Computed values

When LaNi5Si2 (space group Immm, no. 71) is calculated with r²SCAN, the volume is 13.9 Å³ per atom.
When CrPSe2S2 (space group C2/m, no. 12) is calculated with r2SCAN+rVV10, the volume is 21.9 Å³ per atom.